Calculated properties

We ran PBEsol+DMFT on AlNi₂Mg in #123 and found that its largest screened d-shell local moment in the paramagnetic phase is 0.061 μ_B, its largest instantaneous d-shell moment m_inst is 0.904 μ_B and its mass enhancement m*/m is 1.211. We ran PBEsol+DMFT on InMo₂C in #187 and found that its largest screened d-shell local moment in the paramagnetic phase is 0.132 μ_B, its largest instantaneous d-shell moment m_inst is 1.766 μ_B and its mass enhancement m*/m is 1.140. We ran PBEsol+DMFT on PbCoRuO₆ in #149 (at a pressure of 6 GPa) and found that its largest screened d-shell local moment in the paramagnetic phase is 2.283 μ_B and its largest instantaneous d-shell moment m_inst is 2.625 μ_B. When NbP in #62 is calculated with PBEsol+DMFT, the largest screened d-shell local moment in the paramagnetic phase is 0.082 μ_B, the largest instantaneous d-shell moment m_inst is 1.722 μ_B and the mass enhancement m*/m is 1.096. We ran PBEsol+DMFT on Co₄Si in #87 (uniaxially strained by -1.5% along [001], zero transverse strain) and found that its largest screened d-shell local moment in the paramagnetic phase is 0.428 μ_B, its largest instantaneous d-shell moment m_inst is 1.491 μ_B and its mass enhancement m*/m is 1.754. We ran PBEsol+DMFT on NiPdMg₂ in #123 and found that its largest screened d-shell local moment in the paramagnetic phase is 0.041 μ_B, its largest instantaneous d-shell moment m_inst is 0.842 μ_B and its mass enhancement m*/m is 1.108. We ran PBEsol+DMFT on Al₂ZnTi in #139 and found that its largest screened d-shell local moment in the paramagnetic phase is 0.353 μ_B, its largest instantaneous d-shell moment m_inst is 1.727 μ_B and its mass enhancement m*/m is 1.236. When AgPdY₂ in #123 (-2% (110) biaxial strain) is calculated with PBEsol+DMFT, the largest screened d-shell local moment in the paramagnetic phase is 0.011 μ_B, the largest instantaneous d-shell moment m_inst is 0.751 μ_B and the mass enhancement m*/m is 1.004. We ran PBEsol+DMFT on fcc Pd and found that its largest screened d-shell local moment in the paramagnetic phase is 0.132 μ_B, its largest instantaneous d-shell moment m_inst is 0.735 μ_B and its mass enhancement m*/m is 1.288. When NbWSi in #59 is calculated with PBEsol+DMFT, the largest screened d-shell local moment in the paramagnetic phase is 0.150 μ_B, the largest instantaneous d-shell moment m_inst is 1.736 μ_B and the mass enhancement m*/m is 1.094. We ran PBEsol+DMFT on Ni4Au in R-3m (at 6 GPa) and found that its largest screened d-shell local moment in the paramagnetic phase is 0.377 μ_B, its largest instantaneous d-shell moment m_inst is 1.042 μ_B and its mass enhancement m*/m is 2.587. We ran PBEsol+DMFT on W₅V₃ in #229 (at the lattice parameters of Nb₃W₅) and found that its largest screened d-shell local moment in the paramagnetic phase is 0.111 μ_B, its largest instantaneous d-shell moment m_inst is 1.810 μ_B and its mass enhancement m*/m is 1.108. When Ta₃Ti in #12 is calculated with PBEsol+DMFT, the largest screened d-shell local moment in the paramagnetic phase is 0.207 μ_B, the largest instantaneous d-shell moment m_inst is 1.620 μ_B and the mass enhancement m*/m is 1.060. We ran PBEsol+DMFT on Al₂Ti in #59 and found that its largest screened d-shell local moment in the paramagnetic phase is 0.191 μ_B, its largest instantaneous d-shell moment m_inst is 1.664 μ_B and its mass enhancement m*/m is 1.144. We ran PBEsol+DMFT on TaCrSrBaO₆ in #216 (remark: not the ground state) and found that its largest screened d-shell local moment in the paramagnetic phase is 2.901 μ_B and its largest instantaneous d-shell moment m_inst is 3.049 μ_B. When orthorhombic CuSrO₂ is calculated with PBEsol+DMFT, the largest screened d-shell local moment in the paramagnetic phase is 0.928 μ_B and the largest instantaneous d-shell moment m_inst is 0.973 μ_B. When V₂ZrC₂ in #166 (at the lattice parameters of TaV₂C₂) is calculated with PBEsol+DMFT, the largest screened d-shell local moment in the paramagnetic phase is 0.109 μ_B, the largest instantaneous d-shell moment m_inst is 1.734 μ_B and the mass enhancement m*/m is 1.169. We ran PBEsol+DMFT on ZrHfFe₂Mn₂Si₄ in #21 (shear strain of +5.4% between the [010] and [001] directions) and found that its largest screened d-shell local moment in the paramagnetic phase is 2.504 μ_B and its largest instantaneous d-shell moment m_inst is 2.904 μ_B. We ran PBEsol+DMFT on VNbZr₂N₄ in #156 and found that its largest screened d-shell local moment in the paramagnetic phase is 0.292 μ_B, its largest instantaneous d-shell moment m_inst is 1.762 μ_B and its mass enhancement m*/m is 1.186. When MgV2I6 in C2/m is calculated with PBEsol+DMFT, the largest screened d-shell local moment in the paramagnetic phase is 3.023 μ_B and the largest instantaneous d-shell moment m_inst is 3.115 μ_B. We ran PBEsol+DMFT on Pb₃NbZr₂Mg₆ in #12 and found that its largest screened d-shell local moment in the paramagnetic phase is 0.539 μ_B, its largest instantaneous d-shell moment m_inst is 1.902 μ_B and its mass enhancement m*/m is 1.171. We ran PBEsol+DMFT on PdNi₂Cr in #123 and found that its largest screened d-shell local moment in the paramagnetic phase is 3.398 μ_B and its largest instantaneous d-shell moment m_inst is 3.686 μ_B. When RhGeO₄ in #65 (-1% [010] uniaxial strain) is calculated with PBEsol+DMFT, the largest screened d-shell local moment in the paramagnetic phase is 0.425 μ_B, the largest instantaneous d-shell moment m_inst is 1.356 μ_B and the mass enhancement m*/m is 1.641. We ran PBEsol+DMFT on Au₄V in #87 (remark: not the ground state) and found that its largest screened d-shell local moment in the paramagnetic phase is 2.770 μ_B and its largest instantaneous d-shell moment m_inst is 3.094 μ_B.